DFT results

## Zr2TiZn3 [P4/mmm, No. 123]
DFT (PBEsol) results
remark: without LO-TO splitting
highest phonon wavenumber at q = 0 (without LO–TO splitting): 234 cm^-1

## TaSn3S8 [P2/m]
HSE06+D3(BJ) results
density of states within about 0.4 eV of the Fermi energy: 0.143 states/eV per atom

## ZrTe2 [C2/m], (001) surface, 14.5 Å film
optB88-vdW results
work function: 4.69 eV

## CdGePAs [Cc, No. 9], (010) slab, t_film = 4.1 Å
PBEsol+D3(BJ) results
ionization potential (IP): 5.43 eV

## Pt2Sn5, (10-11) film, about 8 Å thick, with Ge for the outermost Sn
hybrid DFT (HSE06) results
remark: doubtful
density of states within about 0.2 eV of the Fermi energy: 0.390 states/eV per atom

## Mg3Sc4Ru [P4/mmm]
DFT (r2SCAN) results
density of states within about 0.2 eV of the Fermi energy: 0.600 states/eV per atom

## Au5Cu4Al [P4/mmm, No. 123]
DFT (r2SCAN) results
density of states within about 0.4 eV of the Fermi energy: 0.276 states/eV per atom

## SrInP [P4/nmm], (100) surface, 10.7 Å film
TASK results
calculated E_g: 0.00 eV

## BaCo2Ga9 [P6/mmm], neutral H interstitial, 24-atom cell
SG4 results
density of states within about 0.4 eV of the Fermi energy: 0.229 states/eV per atom

## MgLaIrSi2 [I-4m2, No. 119], (100) slab, t_film = 8.2 Å
N12 results
work function: 3.38 eV

## Ti3Se4 [P6_3/m, No. 176], rhenium atom occupying a titanium lattice site (Re(Ti)), 1 out of 12
DFT (PBEsol) results
density of states within about 0.4 eV of the Fermi energy: 0.575 states/eV per atom

## ordered In0.5Ga0.5BAs2 [P1, No. 1], neutral gallium on the arsenic site (Ga(As)) (next to 3 B), simulation box of 32 atoms
hybrid DFT (HSE06) results
calculated maximum bandgap in the neighbourhood of the Fermi energy: 0.634 eV
calculated HOMO-LUMO gap: 0.000 eV

## Nb4Ir4Ga2BiSb [I-4, No. 82]
DFT (r2SCAN) results
enthalpy of formation: -0.58 eV/atom

## MnSn2O2Cl2 [C2/m, No. 12], isolated sheet, number of layers: 2
HSEsol results
remark: not the ground state
maximum local spin moment: 4.335 Bohr magnetons

## Ba2SrReO6 [C2/m, No. 12], neutral copper interstitial (Cu(i)), simulation box of 30 atoms
DFT (PBEsol) results
remark: doubtful: two programs disagree under PBEsol
density of states within about 0.4 eV of the Fermi energy: 0.415 states/eV per atom
net spin magnetic moment per cell: 0.547 Bohr magnetons
maximum local spin moment: 0.568 Bohr magnetons

## GaAl3PSb3 [R3m]
PET-OMat-S (machine-learned potential) results
remark: without LO-TO splitting
highest phonon wavenumber at q = 0 (without LO–TO splitting): 412 cm^-1

## Co2RhAg2Al5 [Amm2, No. 38]
DFT (LDA) results
calculated E_g: 0.00 eV

## Zr5Ge4 [P6_3/mcm, No. 193], tantalum atom occupying a zirconium lattice site (Ta(Zr)) (7-fold site), 1 out of 20
DFT (r2SCAN) results
substitutional energy: 1.23 eV

## Ru3RhPt2 [P3m1, No. 156], (11-20) slab, t_film = 5.4 Å
DFT (r2SCAN) results
work function: 4.84 eV

## L10 CoNi
PET-OMat-S (machine-learned potential) results
volume: 10.8 Å^3/atom

## Cu7Al [Fm-3m, No. 225], neutral vacancy on the copper sublattice (V(Cu)) (next to 12 Cu), simulation box of 32 atoms
DFT (PBEsol) results
density of states within about 0.4 eV of the Fermi energy: 0.298 states/eV per atom

## Mg2SeI2, neutral Se vacancy in a sheet, 35-atom cell, from the pure elements
SevenNet-0 (machine-learned potential) results
energy of formation: 2.14 eV

## Sn3PtS7Se [Cm, No. 8], indium atom occupying a tin lattice site (In(Sn)) (next to 6 S), 1 out of 6
MS1 results
remark: doubtful
net spin magnetic moment per cell: 0.924 Bohr magnetons
maximum local spin moment: 0.156 Bohr magnetons

## Co5Ga [C2/m, No. 12]
v2-sregTM results
density of states within about 0.4 eV of the Fermi energy: 0.926 states/eV per atom
spin polarization near E_F: -63.19 %
maximum local spin moment: 1.678 Bohr magnetons

## hafnium disilicide (HfSi2) [C2/c, No. 15], aluminum atom occupying a hafnium lattice site (Al(Hf)), 1 out of 10
hybrid DFT (HSE06) results
density of states within about 0.4 eV of the Fermi energy: 0.229 states/eV per atom

## RhPdAs [P-62m], (10-10) surface, 11.1 Å film
DFT (PBEsol) results
surface energy: 1.60 J/m^2

## Pt5NiGeSi2 [Cm, No. 8]
DFT (PBEsol) results
lattice constant a: 6.475 Å
unit-cell parameter b: 11.50 Å
cell parameter along the c axis: 3.452 Å

## Pt3Ni [Pmmm, No. 47], (110) slab, t_film = 4.4 Å
r2SCAN+rVV10 results
remark: doubtful
spin polarization near E_F: -28.70 %

## W3Cr2 [P4/mmm, No. 123], (110) slab, t_film = 4.3 Å
hybrid DFT (HSE06) results
density of states within about 0.2 eV of the Fermi energy: 0.723 states/eV per atom

## ordered ScRh2In0.5Al0.5 [P4/mmm, No. 123]
DFT (PBEsol) results
density of states within about 0.4 eV of the Fermi energy: 0.283 states/eV per atom

## Al2SiSe [I-42d]
DFT (PBEsol) results
remark: without LO-TO splitting
highest phonon wavenumber at q = 0 (without LO–TO splitting): 466 cm^-1

## Sc2ZrAl5 [I4/mmm], (100) surface, 4.1 Å film
SevenNet-0 (machine-learned potential) results
surface energy: 1.49 J/m^2